Computed values

[PBEsol ΔSCF on r2SCAN+rVV10 geometries] silicon (100) surface (2×1) whose dimers each carry one hydrogen atom and one NH2 group, with all the groups on the same side of the row, O atom (in C5H2F6O2; bonded to H and C; accepting an H bond from N, donating an H bond to O) of reacted hexafluoroacetylacetone (enol) (inserted into a surface Si-Si bond), coverage 0.85 per nm² (remark: its lab check passed, but had no case like this; other products may be lower): EB(O 1s) (adsorbate-free surface E_vac = 0, calibrated to one experimental line) = 537.86 eV
[PBEsol ΔSCF on r2SCAN geometries] metal-insulator-metal stack (amorphous HfO2, W(110) electrodes, O excess of 6.2 atoms/nm²), added O atom (bonded to 3 W at 2.03 to 2.08 Å; 1.3 Å outside the electrode's outer plane) at interstitial O (1.3 Å outside the electrode's outer plane) in a stack (remark: atoms' shifts narrowly missed their lab check; one small model of the interface; the stack has a lower, rebuilt form; includes a wider rearrangement of the stack; the oxide's binding energies are probably too high): Fermi-level-referenced O 1s binding energy (calibrated with one measured line) = 530.88 eV
[r2SCAN ΔSCF on r2SCAN+rVV10 geometries] uncovered (111) face of In2O3 in its bixbyite form, surface O atom (bonded to 3 In, and to Ti of the adsorbate; 0.5 Å below the adsorbate-free surface's top heavy atom; O-In 2.19 to 2.23 Å, O-adsorbate Ti 2.12 Å) beside reacted TiCl4 (split into Cl3Ti (on In and O) and Cl (on In)), coverage 0.56 per nm² (remark: its lab check passed, but had no case like this; other products may be lower): EB(O 1s) (adsorbate-free surface E_vac = 0, calibrated to one experimental line) = 535.39 eV, O 1s core-level shift with respect to the substrate line = 0.45 eV, ΔBE_initial(O 1s) vs. substrate peak = 0.44 eV, O 1s XPS shift due to final-state effects, measured from the substrate's own peak = 0.01 eV
[PBEsol ΔSCF on r2SCAN+rVV10 geometries] α-cristobalite SiO2 (101) with silanol number αOH = 4.9 nm⁻² (single silanols), surface O atom (bonded to Si, and to Hf of the adsorbate; 0.3 Å below the adsorbate-free surface's top heavy atom) beside the adsorbed product of the step O-Hf(NEtMe)3* + H2S → O-Hf(NEtMe)2(SH)* + HNEtMe (earlier: Hf(NEtMe)4 binds at O-H and loses NEtMe as HNEtMe), coverage 0.61 per nm² (remark: its lab check passed, but had no case like this; the product may have lower forms): EB(O 1s) (adsorbate-free surface E_vac = 0, calibrated to one experimental line) = 536.41 eV, O 1s core-level shift with respect to the substrate line = -1.53 eV
[r2SCAN ΔSCF on r2SCAN+rVV10 geometries] hydroxylated α-Al2O3(0001), with 15.3 bridging OH per nm², surface O atom (bonded to H and 2 Al, and to Ta of the adsorbate; donating 2 H bonds to O; 0.2 Å above the adsorbate-free surface's top heavy atom) beside intact adsorbed Ta(NtBu)(NMe2)3, coverage 0.73 per nm² (remark: its lab check passed, but had no case like this): EB(O 1s) (adsorbate-free surface E_vac = 0, calibrated to one experimental line) = 535.54 eV, O 1s core-level shift with respect to the substrate line = 1.30 eV, ΔBE_initial(O 1s) vs. substrate peak = 1.14 eV, O 1s XPS shift due to final-state effects, measured from the substrate's own peak = 0.16 eV
[r2SCAN ΔSCF on r2SCAN+rVV10 geometries] hydroxylated (0001) surface of hexagonal La2O3 with 10.0 OH groups per nm², surface O atom (bonded to H and 2 La; 0.2 Å above the adsorbate-free surface's top heavy atom) beside reacted XeF2 (split into Xe (with no bond to the surface) and 2 × F (on La)), coverage 0.83 per nm² (remark: its lab check passed, but had no case like this; one of several forms of this termination; the surface is metastable, as it has a lower form; other products may be lower; a little less sure, as it converged slowly): EB(O 1s) (adsorbate-free surface E_vac = 0, calibrated to one experimental line) = 534.10 eV
[PBEsol ΔSCF on r2SCAN+rVV10 geometries] TiO2(001) (anatase, hydroxylated, terminal OH at 4.7 nm⁻²), O atom (bonded to O and 3 Ti of the surface) of adsorbed atomic O, coverage 0.78 per nm² (remark: the real surface's full reconstruction is left out; a bond of the surface opens; less sure, as electrons probably drifted into a level that the hole pulls down): EB(O 1s) (adsorbate-free surface E_vac = 0, calibrated to one experimental line) = 538.45 eV, O 1s core-level shift with respect to the substrate line = 2.76 eV
[PBEsol ΔSCF on r2SCAN+rVV10 geometries] hydroxyl-covered m-HfO2(-111) with terminal OH at 2.3/nm², bridging OH at 2.3/nm² and H2O at 2.3/nm², O atom (bonded to C, and to Hf of the surface; accepting an H bond from O) of intact adsorbed acetylacetone (enol), coverage 0.76 per nm² (remark: its lab check passed, but had no case like this; at best metastable, as a reacted form is lower): EB(O 1s) (adsorbate-free surface E_vac = 0, calibrated to one experimental line) = 537.42 eV, O 1s core-level shift with respect to the substrate line = 2.54 eV
[r2SCAN ΔSCF on r2SCAN+rVV10 geometries] AlN(0001) with 75% OH and 25% H2O on the top-layer Al sites, surface O atom (bonded to 2 H and Al; donating 2 H bonds to O; level with the adsorbate-free surface's top heavy atom; O-Al 1.79 Å) beside reacted acetic acid (split into C2H3O2 (on Al) and H (on O)), coverage 1.00 per nm² (remark: its lab check passed, but had no case like this; the slab has an unscreened polarization field; the surface is metastable, as it has a lower form; the slab's own field lowers the top's lines by roughly 0.55 eV against the substrate's; other products may be lower): EB(O 1s) (adsorbate-free surface E_vac = 0, calibrated to one experimental line) = 537.14 eV
[r2SCAN ΔSCF on r2SCAN+rVV10 geometries] bare GaN(10-10), O atom (bonded to C, and to Ga of the surface) of intact adsorbed CoCp(CO)2, coverage 1.01 per nm² (remark: its lab check passed, but had no case like this): EB(O 1s) (adsorbate-free surface E_vac = 0, calibrated to one experimental line) = 536.79 eV
[HSE06 ΔSCF on r2SCAN+rVV10 geometries] pristine monoclinic ZrO2(-111), surface O atom (bonded to 2 Zr, and to C of the adsorbate; 0.1 Å above the adsorbate-free surface's top heavy atom) beside intact adsorbed CoCp(CO)2, coverage 0.75 per nm² (remark: its lab check passed, but had no case like this; less sure, as electrons probably drifted into a level that the hole pulls down): EB(O 1s) (adsorbate-free surface E_vac = 0, calibrated to one experimental line) = 536.38 eV, O 1s core-level shift with respect to the substrate line = 1.21 eV
[PBEsol ΔSCF on r2SCAN+rVV10 geometries] W(110), with half a layer of O in threefold hollows (2×1), O atom (in CH3O; bonded to C, and to 3 W of the surface) of the adsorbed product of the step MeOH → OMe* + H* (MeOH dissociates at a bond to H), coverage 0.88 per nm² (remark: its lab check passed, but had no case like this; the product may have lower forms): O 1s core-level binding energy relative to EF (calibrated against one experimental peak) = 532.50 eV
[HSE06 ΔSCF on r2SCAN+rVV10 geometries] β-Si3N4(0001) surface with 6.0 OH and 6.0 NH groups per nm², surface O atom (bonded to Si, and to B of the adsorbate; accepting an H bond from N; level with the adsorbate-free surface's top heavy atom) beside intact adsorbed BF3, coverage 0.67 per nm² (remark: its lab check passed, but had no case like this; the surface is metastable, as it has a lower form; a bond of the surface opens): EB(O 1s) (adsorbate-free surface E_vac = 0, calibrated to one experimental line) = 536.85 eV
[PBEsol ΔSCF on r2SCAN+rVV10 geometries] hydroxylated rutile SnO2(110), with 4.7 terminal OH and 4.7 bridging OH per nm², O atom (in CH3O3S; bonded to S, and to Sn of the surface) of the adsorbed product of the step OH* + MeSO3H → O3SMe* + H2O, coverage 0.78 per nm² (remark: its lab check passed, but had no case like this; the product may have lower forms): EB(O 1s) (adsorbate-free surface E_vac = 0, calibrated to one experimental line) = 537.26 eV, O 1s core-level shift with respect to the substrate line = 1.32 eV
[HSE06 ΔSCF on r2SCAN+rVV10 geometries] amorphous Si2N2O surface with NH2, OH and NH densities of 1.7, 3.4 and 3.4 nm⁻², respectively, surface O atom (bonded to H and Si, and to Al of the adsorbate; donating an H bond to O; 1.3 Å below the adsorbate-free surface's top heavy atom) beside intact adsorbed AlMe2Cl, coverage 0.85 per nm² (remark: its lab check passed, but had no case like this; one small patch, and a learned potential made the glass; the surface is metastable, as it has a lower form): EB(O 1s) (adsorbate-free surface E_vac = 0, calibrated to one experimental line) = 537.80 eV, O 1s core-level shift with respect to the substrate line = 1.48 eV
[PBEsol ΔSCF on r2SCAN geometries] metal-insulator-metal stack (amorphous SiO2, Mo(110) electrodes, O excess of 1.8 atoms/nm²), O atom (bonded to 2 Si at 1.62 Å with an angle of 126°; 3.4 Å from the defect's centre; 4.2 Å into the amorphous SiO2 from the electrode's outer plane) at interstitial F (1.7 Å into the amorphous SiO2 from the electrode's outer plane) in a stack (remark: atoms' shifts narrowly missed their lab check; one small model of the interface; the stack has a lower, rebuilt form; the oxide's binding energies are probably too high): Fermi-level-referenced O 1s binding energy (calibrated with one measured line) = 532.46 eV
[r2SCAN ΔSCF on r2SCAN+rVV10 geometries] pristine wurtzite ZnO(10-10), surface O atom (bonded to 3 Zn, and to Al of the adsorbate; 0.1 Å above the adsorbate-free surface's top heavy atom; O-Zn 2.00 to 2.12 Å, O-adsorbate Al 1.81 Å) beside the adsorbed product of the step AlMe2(OiPr) → AlMe(OiPr)* + Me*, coverage 0.75 per nm² (remark: its lab check passed, but had no case like this; the product may have lower forms): EB(O 1s) (adsorbate-free surface E_vac = 0, calibrated to one experimental line) = 535.62 eV, O 1s core-level shift with respect to the substrate line = 0.16 eV, ΔBE_initial(O 1s) vs. substrate peak = -0.14 eV, O 1s XPS shift due to final-state effects, measured from the substrate's own peak = 0.30 eV
[LAK ΔSCF on r2SCAN geometries] amorphous SiO2 between TiN(001) electrodes with 1.7 more O per nm², O atom (bonded to 2 Si at 1.64 to 1.75 Å and 1 Ti at 2.18 Å; 3.3 Å from the defect's centre; 2.1 Å into the amorphous SiO2 from the electrode's outer plane) at F on O's site (2.0 Å into the amorphous SiO2 from the electrode's outer plane) in a stack (remark: atoms' shifts narrowly missed their lab check; one small model of the interface; the oxide's binding energies are probably too high): Fermi-level-referenced O 1s binding energy (calibrated with one measured line) = 532.80 eV
[PBEsol ΔSCF on r2SCAN+rVV10 geometries] hydroxylated bixbyite Y2O3(111), with 3.1 bridging OH per nm², surface O atom (bonded to Y, and to Ti of the adsorbate; 0.7 Å above the adsorbate-free surface's top heavy atom) beside the adsorbed product of the step O-H* + Ti(NMe2)4 → O-Ti(NMe2)3* + HNMe2, coverage 0.52 per nm² (remark: its lab check passed, but had no case like this; the product may have lower forms): EB(O 1s) (adsorbate-free surface E_vac = 0, calibrated to one experimental line) = 534.22 eV, O 1s core-level shift with respect to the substrate line = 1.07 eV
[r2SCAN ΔSCF on r2SCAN+rVV10 geometries] a-InGaZnO4 with OH coverage of 6.9 nm⁻², surface O atom (bonded to Ga, and to Hf of the adsorbate; 0.3 Å below the adsorbate-free surface's top heavy atom) beside the adsorbed product of the step O-H* + O-Hf(NEtMe)3* → (O)2Hf(NEtMe)2* + HNEtMe (earlier: Hf(NEtMe)4 binds at O-H and loses NEtMe as HNEtMe), coverage 0.86 per nm² (remark: its lab check passed, but had no case like this; one small patch, and a learned potential made the glass; the surface is metastable, as it has a lower form; the product may have lower forms): EB(O 1s) (adsorbate-free surface E_vac = 0, calibrated to one experimental line) = 534.46 eV, O 1s core-level shift with respect to the substrate line = -0.09 eV, ΔBE_initial(O 1s) vs. substrate peak = -0.39 eV, O 1s XPS shift due to final-state effects, measured from the substrate's own peak = 0.30 eV
[LAK ΔSCF on r2SCAN geometries] non-crystalline Al2O3 confined between the (001) faces of two TiN electrodes, added O atom (bonded to 2 Al at 1.86 to 1.91 Å and 1 Ti at 1.97 Å; 1.9 Å into the amorphous Al2O3 from the electrode's outer plane) at interstitial O (1.9 Å into the amorphous Al2O3 from the electrode's outer plane) in a stack (remark: atoms' shifts narrowly missed their lab check; one small model of the interface; the stack has a lower, rebuilt form; includes a wider rearrangement of the stack; the oxide's binding energies are probably too high): Fermi-level-referenced O 1s binding energy (calibrated with one measured line) = 530.62 eV
[PBEsol ΔSCF on r2SCAN+rVV10 geometries] clean (111)-oriented Cu2O surface, O atom (bonded to C, and to Cu of the surface) of intact adsorbed HCOOH, coverage 0.81 per nm² (remark: its lab check passed, but had no case like this; another termination may be more stable; the surface is metastable, as it has a lower form; partly dissociated, with a bond stretched by over 18%; includes a rearrangement of the slab): EB(O 1s) (adsorbate-free surface E_vac = 0, calibrated to one experimental line) = 537.86 eV, O 1s core-level shift with respect to the substrate line = 1.85 eV
[RPBE ΔSCF on r2SCAN+rVV10 geometries] (2×2) phase of fcc-site O on Ir(111) at 1/4 ML coverage, surface O atom (bonded to H and Ir, and to Si of the adsorbate; 1.1 Å above the adsorbate-free surface's top heavy atom) beside reacted SiH2(NMe2)2 (split into C4H12N2Si (on Ir and O), H (on O) and H (on Ir)), coverage 0.98 per nm² (remark: its lab check passed, but had no case like this; other products may be lower): O 1s core-level binding energy relative to EF (calibrated against one experimental peak) = 531.93 eV
[LAK ΔSCF on r2SCAN geometries] m-ZrO2(010) with TiN(001) top and bottom electrodes and 5.5 additional O atoms per nm², O atom (bonded to 3 Zr at 2.02 to 2.12 Å; 3.5 Å from the defect's centre; 4.2 Å into the monoclinic ZrO2(010) from the electrode's outer plane) at interstitial F (2.1 Å into the monoclinic ZrO2(010) from the electrode's outer plane) in a stack (remark: atoms' shifts narrowly missed their lab check; one small model of the interface; includes a wider rearrangement of the stack; the oxide's binding energies are probably too high): Fermi-level-referenced O 1s binding energy (calibrated with one measured line) = 530.32 eV